Calculated properties

We ran PET-OMAD-S (machine-learned potential) on GaAl₇As₈ in P3m1 and found that its energy of formation is -0.41 eV/atom.

When In2Al3As3P2 in R3m is calculated with DFT-PBEsol (remark: doubtful), the static permittivity is 12.6.

When SrAg₃Ga in I4mm is calculated with MS1, the volume is 22.7 Å³/atom.

When Sc₂InAl₃N₆ in P-3m1 (+0.8% biaxial strain parallel to (0001)) is calculated with DFT-PBEsol, the energy relative to the unstrained cell is 2.030 meV/atom and the mean in-plane stress, positive in tension is 4.233 GPa.

We ran r²SCAN+rVV10 on Mg₃Ni₂Cu in Cmmm and found that its volume is 14.0 Å³/atom.

When CaLa₂TiO₆ in R-3 is calculated with DFT (r2SCAN) (remark: without LO-TO splitting), the top optical phonon is 695 cm-1.

We ran DFT (r2SCAN) on Ca₂Ni₃As in R-3m and found that its lowest optical phonon at the zone centre (negative if imaginary) is 106.7 cm⁻¹.

When Sc2ZnAl3 in Pmm2 is calculated with AM05, the density of states within about 0.2 eV of the Fermi level is 0.485 states/eV per atom.

When AgNaSn₂F₆ in R3 is calculated with DFT-PBEsol, the mean electron mass is 0.83 m_e.

When Pt₄Mg₃In₅ in P-43m is calculated with DFT-PBEsol, the energy of formation is -0.54 eV/atom.

When V₄Se₃S₅ in Cm is calculated with vdW-DF2 (remark: doubtful: it includes the strain energy of another functional's geometry), the energy of formation is -0.97 eV/atom.

When LaZn in Pm-3m (constrained to the LuZn lattice) is calculated with DFT (LDA), the density of states within about 0.2 eV of the Fermi level is 0.864 states/eV per atom and the mean Fermi velocity is 5.529 10⁵ m/s.